Computed values

According to r2SCAN, LaTiClF6 (P4/nmm) has an energy gain on self-trapping of an excess electron of 1.30 eV, a self-trapped electron level depth of 2.65 eV and an electron self-trapping energy at a metal or metalloid site of 1.30 eV.
According to r2SCAN, TlCd2O2(BO3) (P2/m) (remark: no self-trapped carrier was found) has an energy gain on self-trapping of an excess electron of 0.00 eV.
According to r2SCAN, Lu17Al15O48 (P-1) has an energy gain on self-trapping of an excess electron of 0.90 eV, a self-trapped electron level depth of 2.36 eV and a depth of the self-trapped electron level on Lu of 2.36 eV.
According to r2SCAN, RbCa2Mo2O8(OH)·H2O (Cm) has an energy gain on self-trapping of an excess electron of 1.07 eV and a self-trapped electron level depth of 2.24 eV.
At the r2SCAN level, NaAgAu2Ti2O6 (C2) (remark: no self-trapped carrier was found) shows an energy gain on self-trapping of an excess electron of 0.00 eV.
According to r2SCAN, ilmenite CdTiO3 (R-3) has an energy gain on self-trapping of an excess electron of 0.23 eV and a self-trapped electron level depth of 0.83 eV.
At the r2SCAN level, Bi7Ge6SbO24 (R3) shows an energy gain on self-trapping of an excess electron of 0.50 eV and a self-trapped electron level depth of 2.45 eV.
At the r2SCAN level, KTaMoO6 (Cc) shows an energy gain on self-trapping of an excess electron of 1.17 eV, a self-trapped electron level depth of 2.54 eV and an electron self-trapping energy at a metal or metalloid site of 1.17 eV.
According to r2SCAN, Sr4Y6Si6O25 (P-6) has an energy gain on self-trapping of an excess electron of 0.85 eV, a self-trapped electron level depth of 2.76 eV and a depth of the self-trapped electron level on Y of 2.76 eV.
At the r2SCAN level, Mg3Nb2O8 (Cmce) shows an energy gain on self-trapping of an excess electron of 0.90 eV, a self-trapped electron level depth of 2.04 eV and a depth of the self-trapped electron level on Nb of 2.04 eV.
At the r2SCAN level, Bi4O7 (P-1) shows an energy gain on self-trapping of an excess electron of 0.58 eV and a self-trapped electron level depth of 1.44 eV.
At the r2SCAN level, La2BiInO7 (P4_122) (remark: no self-trapped carrier was found) shows an energy gain on self-trapping of an excess electron of 0.00 eV.
At the r2SCAN level, Li2CaLa2Ta2SiO12 (I4_1/acd) shows an energy gain on self-trapping of an excess electron of 0.80 eV, a self-trapped electron level depth of 1.96 eV and a depth of the self-trapped electron level on Ta of 1.96 eV.
At the r2SCAN level, Cd2SnO4 (Pbam) (remark: no self-trapped carrier was found) shows an energy gain on self-trapping of an excess electron of 0.00 eV.
At the r²SCAN+rVV10 level, VO(AsO4) (P2_1/c) shows an energy gain on self-trapping of an excess electron of 0.72 eV, a self-trapped electron level depth of 1.51 eV and an electron self-trapping energy at a metal or metalloid site of 0.72 eV.
At the r2SCAN level, In2WO6 (P321) shows an energy gain on self-trapping of an excess electron of 0.30 eV and a self-trapped electron level depth of 0.92 eV.
According to r2SCAN, Zn10Ti19O48 (P1) has an energy gain on self-trapping of an excess electron of 0.61 eV, a self-trapped electron level depth of 1.51 eV and a depth of the self-trapped electron level on Ti of 1.51 eV.
At the r2SCAN level, Ti2SnO6 (C2/m) shows an energy gain on self-trapping of an excess electron of 0.22 eV, a self-trapped electron level depth of 0.98 eV and a depth of the self-trapped electron level on Ti of 0.98 eV.
According to r²SCAN+rVV10, Bi3Sb3F22 (P1) has an energy gain on self-trapping of an excess electron of 1.79 eV, a self-trapped electron level depth of 3.60 eV and an electron self-trapping energy at a metal or metalloid site of 1.79 eV.
According to r2SCAN, β-TaON (remark: no self-trapped carrier was found) has an energy gain on self-trapping of an excess electron of 0.00 eV.
At the r2SCAN level, Li2WO4 (Fd-3m) shows an energy gain on self-trapping of an excess electron of 1.03 eV, a self-trapped electron level depth of 2.38 eV and a depth of the self-trapped electron level on W of 2.38 eV.
According to r2SCAN, KSrBiMoO6 (Pna2_1) has an energy gain on self-trapping of an excess electron of 0.96 eV, a self-trapped electron level depth of 2.04 eV and an electron self-trapping energy at a metal or metalloid site of 0.96 eV.
According to r²SCAN+rVV10, VF5 (I4) has an energy gain on self-trapping of an excess electron of 0.71 eV, a self-trapped electron level depth of 1.44 eV and an electron self-trapping energy at a metal or metalloid site of 0.71 eV.
According to r2SCAN, Ta3O6N (Pa-3) (remark: no self-trapped carrier was found) has an energy gain on self-trapping of an excess electron of 0.00 eV and an electron self-trapping energy at a metal or metalloid site of 0.00 eV.